Computed values

- SrO6Br2 (Cc), substitutional N on the O site (site 6 of 6), substitution level 1/24: HSE06 (remark: doubtful) calculated maximum gap around the Fermi energy 2.896 eV
- VAgGa (P4/nmm), Cr substituting for V, 1 in 8: r²SCAN length of lattice vector a 3.099 angstrom, unit cell dimension c 9.396 angstrom, avg. dopant–NN distance (9 neighbors) 2.547 angstrom, change in cell volume per atom -0.677 %
- Ti3Pd5 (P4/mmm), substitutional In on the Ti site (next to 9 Pd and 5 Ti), 8.33% In substitution: PBEsol electronic DOS in a window of about ±0.4 eV centered on the Fermi energy 0.675 states/eV per atom
- Ga2NAs (Pm), substitutional O on the N site (site 3 of 3), substitution level 1/6: SevenNet-0 (machine-learned potential) (remark: doubtful: the reference from which the result counts may be unsound) substitutional energy -2.84 eV
- Ag2CdGeTe2S2 (C2): HSE06 density 5.391 g/cm³, average nearest-neighbor distance 2.475 angstrom, length of lattice vector a 8.694 angstrom, cell parameter along the b axis 11.61 angstrom, unit cell dimension c 6.090 angstrom, angle β between the conventional lattice vectors a and c 133.8 degrees
- CaNbRh (P4/nmm), Zr substituting for Ca, 1 in 8: r²SCAN substitutional energy 0.56 eV
- MgPSe3 (R-3), sheet, 3 layers: rVV10 calculated band gap Eg 1.90 eV
- Zr2N2Te (P63/mmc): PET-OMAD-S (machine-learned potential) second-order elastic constant C44 74.43 GPa, Poisson's ratio νH in the Hill approximation 0.288, polycrystalline longitudinal sound velocity 5.740 km/s, polycrystalline transverse sound velocity 3.133 km/s, elastic-constant Debye temperature TD 410.0 K
- Pt3Cu4 (C2/m), (100) surface plane, 15.6-Å-thick slab: r²SCAN electronic DOS in a window of about ±0.2 eV centered on the Fermi energy 0.591 states/eV per atom
- In8SeS3 (Cm): r²SCAN heat of formation -0.42 eV atom⁻¹
- BaCaAg2TeSF2 (Imm2): PBEsol heat of formation -1.96 eV atom⁻¹
- BaCaNi2Si2 (P4mm), substitutional Lu on the Ba site, substitution level 1/4: HSE06 electronic DOS in a window of about ±0.4 eV centered on the Fermi energy 0.454 states/eV per atom
- CdZn6O7 (C2), substitutional N on the O site (site 1 of 4), 14.3% N substitution: HSE06 calculated maximum gap around the Fermi energy 1.275 eV, calculated HOMO-LUMO gap 1.275 eV, net spin magnetisation per cell 1 μB, largest local magnetic moment (spin contribution) 0.623 μB
- TiRuRhAl (F-43m): WC electronic DOS in a window of about ±0.2 eV centered on the Fermi energy 0.074 states/eV per atom
- ScTeSe (Cmcm), (010) surface plane, 7.2-Å-thick slab: HSE06 calculated band gap Eg 0.00 eV
- Zr8N2O (C2/m), (010) surface, 3.8 Å film: MACE-MPA-0 (machine-learned potential) surface formation energy 1.85 J m-2